SiH3(NEt2) adsorbed on Ru(0001), with a quarter layer of O in hcp hollows (2×2), coverage 0.99 per nm², intact
functional: vdW-DF2
remark: at best metastable, as a reacted form is lower in r2SCAN+rVV10
shortest bond from adsorbate H to surface Ru: 1.87 angstrom